First-principles data

crystal & space group & theory & mean imaginary dielectric constant ε₂ due to interband transitions at wavelengths of 800 to 2500 nm \\
\hline
Au1 In1 P2 & C2/m, monoclinic & DFT (r2SCAN) & 18 \\
Ir2 Y1 Zr3 & Pmc21, orthorhombic & DFT (r2SCAN) & 29 \\
Al3 Ni1 Y2 & P63/mmc, hexagonal & DFT (r2SCAN) & 30 \\
Ag1 C1 Sc3 & R-3c, rhombohedral & DFT (r2SCAN) & 18 \\
ordered Mg7In0.5Ga0.5 & P4/mmm, tetragonal & DFT (r2SCAN) & 62 \\
B1 Co2 Hf1 Ru1 & P4/mmm, tetragonal & DFT (r2SCAN) & 20 \\
Ge1 Ir1 Pr1 & Pnma, orthorhombic & DFT (r2SCAN) & 30 \\
Bi4 In1 La2 & P-4m2, tetragonal & r²SCAN+rVV10 & 17 \\
Ba3 Ga2 Ge1 Si1 & Imm2, orthorhombic & DFT (r2SCAN) & 10 \\
Hf1 Ni1 Pd1 Zn1 & I-4m2, tetragonal & DFT (r2SCAN) & 35 \\
C1 Ru2 Si2 Sr2 & C2/m, monoclinic & DFT (r2SCAN) & 15 \\
In1 Pd3 & Pmmn, orthorhombic & DFT (r2SCAN) & 30 \\